sphalerite (ZnS), sheared by +6.75% between the [001] and [110] axes
functional: GGA-PBEsol
computed band gap: 1.85 eV
experiment: unstrained ZnS (sphalerite, F-43m): band gap 3.6 eV (at Γ)

zinc blende ZnO
functional: GGA-PBEsol
computed band gap: 0.58 eV
experiment: band gap 3.27 eV (zinc blende)